The (010) face of GaAl2As3 [Imm2, no. 44] (film 6.1 angstroms in thickness) was studied in SCAN (remark: doubtful: it includes the strain energy of another functional's geometry), where its surface energy equals 0.93 J/m2.

A 2D form of ordered GeS1.25Se0.75 was studied in revPBE (remark: doubtful), where its work function equals 5.48 eV.

The Si_Al defect in a sheet of aluminum nitride (AlN) (on 1 of 16 sublattice sites) was studied in LDA (remark: doubtful: the k-mesh, or the interpolation on it, may be too coarse), where its work function equals 2.66 eV.

The Si_Al defect in gahnite (zinc aluminate) (Si doping level: 12.5%) was studied in PBEsol, where its lattice constant a equals 8.150 Å, its mean distance from the doped site to its 6 nearest neighbours equals 1.833 Å and its change in volume per atom equals 1.396 %.

A 2D form of TiTaS2Te2 [C2/m, no. 12] (layer count 2) was studied in r2SCAN+rVV10, where its work function equals 4.79 eV.

Within WC, the N_i[0] defect in α-silicon nitride [P31c, no. 159] (Si-rich case, periodic cell with 28 atoms) (remark: doubtful: it includes the strain energy of another functional's geometry) is found to have a formation energy of 6.91 eV.

The V_Ta[0] defect (site 1 of 3) in ordered Ta0.75Nb0.25S2 [Pmm2, no. 25] (cell size N_atoms = 24) was studied in PBE+D3(BJ), where its mean outward shift of the defect site's first shell of neighbours equals 0.025 Å and its largest shift of a host atom equals 0.098 Å.

Within r2SCAN, SiGe4C7 [Cm] is found to have a density of states within about 0.4 eV of the Fermi level of 0.130 states/eV per atom.

CoAg [P63/mmc, no. 194] was studied in EAM (force field), where its bulk modulus equals 149 GPa.

Within r2SCAN, the (11-20) face of InBNSb [R3m, no. 160] (film 5.4 angstroms in thickness) is found to have a work function of 4.58 eV.

Within PET-MAD-S 1.6 (machine-learned potential), TiMoAlC [P-3m1] is found to have a lowest optical phonon at the zone centre (negative if imaginary) of 92.87 cm⁻¹.

The (010) face of AlBN2 [Cm, no. 8] (film 4.1 angstroms in thickness) was studied in PBEsol, where its mean distance to the nearest neighbour equals 1.566 Å, its distance between the film's outermost nuclei equals 2.876 Å and its shortest distance between two atoms equals 1.443 Å.

The (11-20) surface of CuCrSe2 [R3m] (5.5 Å film) was studied in r2SCAN (remark: doubtful: it includes the strain energy of another functional's geometry), where its surface energy equals 0.61 J/m2.

Within r2SCAN+D4, a (11-20) film of In2GaAs3 (about 11 Å thick ({110} on the underlying cubic axes)) is found to have an electron affinity of 4.17 eV.

Li5CuNb2S8 [P-4m2, no. 115] (distant pair) was studied in r2SCAN, where its shortest distance between the two Cu atoms equals 5.682 Å.

The (010) face of delta-rubidium lead triiodide (film 9.5 angstroms in thickness) was studied in PBEsol, where its mean distance to the nearest neighbour equals 3.154 Å, its distance between the film's outermost nuclei equals 7.477 Å and its shortest distance between two atoms equals 2.997 Å.

Within HSE06@PBE, the (010) face of Ge3SSeTe [Cm, no. 8] (film 8.0 angstroms in thickness) is found to have an electron affinity of 4.03 eV.

A sheet of CuFeCl4 [C2/m] (2 layers) was studied in LDA, where its calculated band gap equals 0.00 eV.

HfCoGa [P-62m, no. 189] was studied in LDA, where its density of states within about 0.4 eV of the Fermi level equals 0.667 states/eV per atom.

A (100)-cut slab of GaAlO3 (thickness ≈ 12 Å, indices referred to the ordered cell, In substituted for the outermost Al) was studied in r2SCAN, where its calculated band gap equals 2.82 eV.

A neutral Sn interstitial in SrSn2As2 [R-3m] (under +1.6% of biaxial strain in the (0001) plane, 35-atom cell, from the pure elements) was studied in MACE-MPA-0 (machine-learned potential), where its formation energy equals 2.12 eV.

Within PBEsol, Te substituting for As in wurtzite AlAs [P63mc] (1 in 18) is found to have a lattice constant a of 4.052 Å, a lattice constant c of 6.540 Å, a mean distance from the doped site to its 4 nearest neighbours of 2.693 Å and a change in volume per atom of 1.454 %.

The (010) face of ordered Ga0.2Al0.8As [Cm, no. 8] (film 4.0 angstroms in thickness) was studied in optB88-vdW, where its calculated band gap equals 1.99 eV.

The (111) surface of Pd [Fm-3m] (20.1 Å film) was studied in optB86b-vdW, where its density of states within about 0.2 eV of the Fermi level equals 2.161 states/eV per atom.